First-principles data

- Ga4InAuSe8 (space group F-43m, No. 216): DFT (PBEsol) E_form -0.40 eV per atom
- Co3O4 (space group Fd-3m, No. 227): DFT (PBE) (remark: doubtful) unit-cell parameter a 8.033 Å, crystal density 6.170 g/cm³, average nearest-neighbor distance 1.892 Å, shortest center-to-vertex distance in the Co coordination polyhedron 1.876 Å, distance from cobalt to the furthest atom in its first coordination sphere 1.932 Å [measured: a = 8.11 Å (spinel), density 6 g/cm³]
- ZrHfCo4Si4 (space group Cmmm, No. 65): DFT (PBEsol) average volume per atom 13.1 A^3/atom
- Sr2NiCoO6 (space group P4/mmm), -2.4% biaxial strain in the (100) plane: PET-OMat-S (machine-learned potential) E(ε) − E(0) 10.21 meV/atom, mean in-plane stress σ∥ (positive = tensile) -6.042 GPa
- CuAsS2 (space group P-4m2, No. 115): DFT-LDA computed band-gap energy 0.00 eV
- VWZr2N4 (space group Cm, No. 8): DFT (PBEsol) E_form -1.16 eV per atom
- ordered W0.125Mo0.875 (space group P2/m, No. 10), +2.4% biaxial strain in the (100) plane: DFT-LDA density of states within about 0.2 eV of the Fermi energy 0.641 states/eV per atom, mean in-plane stress σ∥ (positive = tensile) 10.15 GPa
- Re2Ta2SeTe7 (space group P3m1, No. 156), at 4.5 GPa: r2SCAN+rVV10 average volume per atom 23.7 A^3/atom
- TiOF2 (space group P4/mmm, No. 123), at 3 GPa: DFT-LDA relative change in volume ΔV/V0 -1.885 %
- CdBi2S4 (space group I-42d, No. 122): revPBE average electron effective mass 0.23 m0
- Zr5Hf2N7 (space group C2/m, No. 12), -2.4% biaxial strain in the (010) plane: DFT (PBEsol) density of states within about 0.4 eV of the Fermi energy 0.301 states/eV per atom, E(ε) − E(0) 23.71 meV/atom, mean in-plane stress σ∥ (positive = tensile) -13.99 GPa
- TiSiN2O (space group Cm): MACE-MPA-0 (machine-learned potential) (remark: without LO-TO splitting) highest optical phonon frequency at Γ 915 cm^-1
- Hg2Cd2S3Te (space group P3m1, No. 156): optB88-vdW average volume per atom 28.7 A^3/atom
- Na4SSe (space group P4/mmm), -2% biaxial strain in the (001) plane: PET-MAD-S 1.6 (machine-learned potential) E(ε) − E(0) 3.500 meV/atom, mean in-plane stress σ∥ (positive = tensile) -1.178 GPa
- GeS (space group R3m, No. 160), -1.5% biaxial strain in the (0001) plane: DFT (PBEsol) (remark: doubtful: the gap is so narrow that the bands may be crossed or inverted) computed band-gap energy 0.13 eV [measured: unstrained GeS (orthorhombic, Pnma): band gap 1.65 eV (direct)]
- SnMn (space group P213, No. 198): PET-OMat-S (machine-learned potential) average volume per atom 18.1 A^3/atom
- YNiC2 (space group Amm2), -3% biaxial strain in the (001) plane, other dimensions held: PET-OMAD-S (machine-learned potential) E(ε) − E(0) 26.35 meV/atom, mean in-plane stress σ∥ (positive = tensile) -12.39 GPa
- GaSc3O6 (space group R3): PET-OMat-S (machine-learned potential) average volume per atom 11.5 A^3/atom
- Th2Sn3Bi3 (space group R-3m), -1.5% uniaxial strain along [0001]: r2SCAN meta-GGA (remark: doubtful) density of states within about 0.2 eV of the Fermi energy 0.618 states/eV per atom
- Sn4S2SeTe (space group Pm, No. 6), +0.5% biaxial strain in the (100) plane: rev-vdW-DF2 directionally averaged hole effective mass (harmonic mean) 0.769 m0, E(ε) − E(0) 0.175 meV/atom, mean in-plane stress σ∥ (positive = tensile) 0.226 GPa
- SnCuO2, sheet, +2.4% biaxial strain in its plane: DFT (PBEsol) (remark: doubtful) workfunction 5.32 eV
- NiAl2 (space group I4/mmm), +1% biaxial strain in the (001) plane: DFT (PBEsol) lowest ω_opt(Γ) (< 0 if imaginary) 203.7 cm^-1
- Zn2MgO3 (space group P3m1, No. 156), +2.4% biaxial strain in the (0001) plane: PET-MAD-S 1.6 (machine-learned potential) average volume per atom 12.0 A^3/atom
- CoRe2Si (space group F-43m, No. 216): DFT (PBE) crystal density 14.23 g/cm³, average nearest-neighbor distance 2.592 Å, unit-cell parameter a 5.985 Å, ⟨d⟩ from the Re site to its 8 NNs 2.592 Å